Computed values

At the RPBE//rev-vdW-DF2 level, the reaction Mo((CH3)3CN)2(N(CH3)2)2* + O* → Mo((CH3)3CN)2(CH3NCH2)(N(CH3)2)* + OH* on Mo(110) precovered with 4.6 O per nm² (periodic surface cell of 1.75 square nanometres) shows an activation energy relative to the separately adsorbed reactants of 1.71 eV. According to r2SCAN+rVV10//rev-vdW-DF2, cyclo[C(CH)CHCHCHCH]* + O* → cyclo[C(C)CHCHCHCH]* + OH* on Rh(111) (remark: the same calculation in rev-vdW-DF2 missed its lab check; the slab's lower magnetic state isn't used) has an activation energy relative to the separately adsorbed reactants of 1.40 eV. According to optB88-vdW//rev-vdW-DF2, the elementary reaction Ru(acac)3(ads) + O(ads) → Ru(CH3C(O)CHC(CH2)O)(acac)2(ads) + OH(ads) on the Ru(10-15) surface (acac: acetylacetonate) (remark: the same calculation in rev-vdW-DF2 missed its lab check) has an activation energy relative to the separately adsorbed reactants of 1.44 eV. At the optB88-vdW//rev-vdW-DF2 level, the reaction NH* + O* → OH* + N* on Mo/N-terminated β-Mo2N(001) (remark: the same calculation in rev-vdW-DF2 missed its lab check; the barrier may be too low, as DFT didn't follow the whole path; a much lower path may exist) shows an activation energy relative to the separately adsorbed reactants of 1.34 eV. At the rev-vdW-DF2 level, the conversion of adsorbed Co(C2H5)Cl and adsorbed hydrogen into adsorbed CoCl and adsorbed C2H6 on Al/Co-terminated CoAl(110) (remark: this method missed its lab check; the program warned about an electronic state; only an estimate, as no saddle converged) shows an activation energy relative to the separately adsorbed reactants of 0.45 eV. At the optB88-vdW//rev-vdW-DF2 level, TaBr5(a) + Si(a) → TaBr4(a) + SiBr(a) on TaSi2(10-12) (Si-terminated) (remark: the same calculation in rev-vdW-DF2 missed its lab check; the barrier may be far too high, as the path may not begin at the reactant's lowest pose) shows an activation energy relative to the separately adsorbed reactants of 1.05 eV. At the r2SCAN+rVV10//rev-vdW-DF2 level, the elementary step NH* + O* → OH* + N* on tetragonal WSi2(112) with Si termination (remark: the same calculation in rev-vdW-DF2 missed its lab check; the surface itself rearranges) shows an activation energy relative to the separately adsorbed reactants of 0.84 eV. At the rev-vdW-DF2 level, the reaction Ti(N(CH3)2)2Cl* + AlH3Cl* → TiH(N(CH3)2)2Cl* + AlH2Cl* on Al-terminated Al3Ti(110) (remark: this method missed its lab check) shows an activation energy relative to the separately adsorbed reactants of 0.41 eV. According to r2SCAN+rVV10//rev-vdW-DF2, the elementary step Al(C2H5)3* + ScI3* → Al(C2H5)3I* + ScI2* on Al/Sc-terminated Al3Sc(111) (remark: the same calculation in rev-vdW-DF2 missed its lab check) has an activation energy relative to the separately adsorbed reactants of 1.41 eV. At the optB88-vdW//rev-vdW-DF2 level, the surface reaction NbF5* + SiI3* ⟶ NbF4* + SiFI3* on the Si-terminated NbSi2(10-12) slab (remark: the same calculation in rev-vdW-DF2 missed its lab check; further bonds break past the saddle) shows an activation energy relative to the separately adsorbed reactants of 0.46 eV. At the rev-vdW-DF2 level, the reaction cyclo[C(CHCH2)CHCHCHCH]* + O* → cyclo[C(CHCH)CHCHCHCH]* + OH* on Co(0001) (remark: this method missed its lab check) shows an activation energy relative to the separately adsorbed reactants of 1.09 eV. According to optB88-vdW//rev-vdW-DF2, the surface reaction WF5(ads) + AlH3F(ads) → WHF5(ads) + AlH2F(ads) on W(110) (remark: the same calculation in rev-vdW-DF2 missed its lab check; only an estimate, as no saddle converged; further bonds break past the saddle; the top lies below the separated reactants or products) has an activation energy relative to the separately adsorbed reactants of 0.99 eV. According to optB88-vdW//rev-vdW-DF2, the elementary step Al(C2H5)3* + NiCl2* → Al(C2H5)3Cl* + NiCl* on Al/Ni-terminated NiAl(110) (remark: the same calculation in rev-vdW-DF2 missed its lab check; the saddle is only one stage's, and another may be higher; DFT didn't follow the whole path) has an activation energy relative to the separately adsorbed reactants of 0.84 eV. According to optB88-vdW//rev-vdW-DF2, the reaction Ti(N(CH3)2)2Cl2* + SiH3* → Ti(N(CH3)2)2Cl* + SiH3Cl* on Si-terminated C54-TiSi2(111) (remark: the same calculation in rev-vdW-DF2 missed its lab check) has an activation energy relative to the separately adsorbed reactants of 1.22 eV. At the r2SCAN+rVV10//rev-vdW-DF2 level, the step in which adsorbed CCCHO and adsorbed O react to give adsorbed CCCO and adsorbed OH on Cu(111) (remark: the same calculation in rev-vdW-DF2 missed its lab check) shows an activation energy relative to the separately adsorbed reactants of 1.07 eV. At the r2SCAN+rVV10//rev-vdW-DF2 level, the Ru(C2H5)F4* + H* -> RuF4* + C2H6* step on the Al-terminated RuAl(100) slab (remark: the same calculation in rev-vdW-DF2 missed its lab check; the saddle is only one stage's, and another may be higher; a much lower path may exist; DFT didn't follow the whole path) shows an activation energy relative to the separately adsorbed reactants of 1.18 eV.